Simulation summary

compound; space group; case; method; remark; result
V_O with added N near the a-ZrO2/a-Al2O3 interface; -; z = 0.1 Å into amorphous Al2O3, with z = 0 at interface 1; HSE; "one site in one model; shallow levels aren't counted; the defect moves or rebonds away from this site; includes a wider rearrangement of the stack; a more oxidized form may be more stable; its depth differs with its charge"; "energetically favored charge state with the Fermi level at the top of the valence band of amorphous ZrO2 5 e; q(E_F = E_CBM), a-ZrO2 -1 e"
one S atom on free-standing monolayer 1H-WS2 with one S vacancy in the upper face; -; at the top of the permeation barrier; r2SCAN+rVV10; "bonds of the sheet break open; the guest pulls one of the sheet's atoms from its place; changing places with one of the sheet's atoms may be far easier"; total spin magnetic moment 0.00 μ_B
sapphire (alumina); -; (F_O–V_O) defect complex, net magnetization 0 μB (q = +3), 1 μB (q = +2), metastable geometry for q = +3; HISS; "the pair isn't bound at some charges; such barriers missed their lab check, and real ones can be far lower"; "Marcus-theory energy barrier to electron capture, initial charge +3 2.41 eV; classical activation energy for hole capture at charge +2, from the CC diagram 0.69 eV; hole capture barrier from Marcus theory (initial charge state +2) 0.65 eV"
amorphous Ga-Zn-O with Ga:Zn = 5:1; -; O atom (bonded to 3 Ga at 1.84 to 1.91 Å), non-defective cell, melt-quench realization 8; LAK on r2SCAN geometries; "such values missed their lab check; a learned potential made the glass"; ¹⁷O NMR quadrupolar coupling parameter C_Q 3.86 MHz
O diffusion along the coincidence interface of Rh(111) with TiN(001); -; 16:11 surface unit cells, twist angle 4.3°, in-plane strain in TiN of 2.4% and -0.8%; RPBE; "the same calculation in r2SCAN missed its lab check; an idealized interface"; ΔE for moving the solute from its most stable bulk Rh site to the segregation site (negative = downhill) -1.97 eV
TiSi2; Cmcm; Bi migration by the vacancy mechanism, on Si's site, paired with a vacancy of Si, axes a < c < b; optB86b-vdW on r2SCAN geometries; "not checked against measurements; activation energies built on it missed their lab check"; "in-plane migration barrier, (010) plane 1.17 eV; upper limit on the migration energy for diffusion in all three dimensions 2.76 eV; highest saddle-point energy for solute jumps, relative to the most stable solute–vacancy pair 0.40 eV"
a Ge dangling bond (backed by three Ge) near the interface of GeO2 on Ge(001); -; 1.5 Å into the Ge from interface 2, total charge 0, reaction: Ge-H → H in one of that atom's back bonds; HISS + transition-state theory with a kT/h prefactor; "one path at one site in one model; not checked against measurements"; "log10 of the ZPE-corrected forward rate constant in s⁻¹ at 125 °C -8.1; log10 of the ZPE-corrected forward rate constant in s⁻¹ at 400 °C 0.7; log10 of the backward rate constant in s⁻¹, including ZPE correction, at 125 °C 8.7; log10 of the backward rate constant in s⁻¹, including ZPE correction, at 400 °C 10.7"
amorphous In-Zn-O with In:Zn = 5:1; -; "O atom (bonded to 4 In; 3.43 Å from the defect) at interstitial H (charge +1; as a hydroxyl; nearest metals In at 2.4 Å, In at 2.6 Å, Zn at 2.8 Å, In at 2.8 Å and In at 2.8 Å)"; r²SCAN; "such values missed their lab check; a learned potential made the glass"; "¹⁷O NMR quadrupolar coupling parameter C_Q 3.40 MHz; η_Q 0.53"